| Formula | Space group | Case | Functional | Remark | Result |
|---|---|---|---|---|---|
| La2PtZn | Amm2, orthorhombic | - | PET-OMAD-S (machine-learned potential) | doubtful: it relaxed to a cell whose proportions differ from the given one's by over 8% | volume per atom 25.0 A^3/atom |
| Hf5Te | C2/m, monoclinic | - | GAM | - | volume per atom 22.3 A^3/atom |
| AlBP2 | P3m1 | +2% uniaxial strain along [11-20] | DFT (r2SCAN) | - | a-axis length 3.515 angstrom; c-axis lattice parameter 5.974 angstrom; volumetric mass density 2.561 g/cm³; mean nearest-neighbor separation 2.086 angstrom; shortest Al nearest-neighbour distance 2.265 angstrom; longest Al bond length in the first coordination shell 2.374 angstrom |
| SrMgNBr | R-3m, rhombohedral | - | PET-MAD-S 1.6+D3(BJ) (machine-learned potential) | - | elastic constant C44 32.94 GPa; Hill-averaged Poisson ratio 0.241; longitudinal acoustic velocity (polycrystalline average) 5.090 km s⁻¹; v_t (polycrystal) 2.974 km s⁻¹; Θ_D (elastic) 366.3 K |
| AgInSn | Ima2, orthorhombic | - | PET-OMat-S (machine-learned potential) | - | volume per atom 23.8 A^3/atom |
| 1T-vanadium(IV) selenide | - | [1-100], [11-20] shear strain component = +1.5% | r2SCAN+D3(BJ) | - | lowest zone-center optical phonon frequency (negative if imaginary) 138.2 cm-1 |
| Ag2CuAuGa8 | I4/mmm, tetragonal | - | HSE12s | - | mean density of states in a window of roughly ±0.4 eV centred on E_F 0.270 states/eV per atom |
| BaCrNiAs2 | I-4m2 | at 12 GPa | vdW-DF-cx | - | mean density of states in a window of roughly ±0.2 eV centred on E_F 0.514 states/eV per atom; spin polarisation near the Fermi level 31.21 %; largest atomic spin magnetic moment 2.010 Bohr magnetons |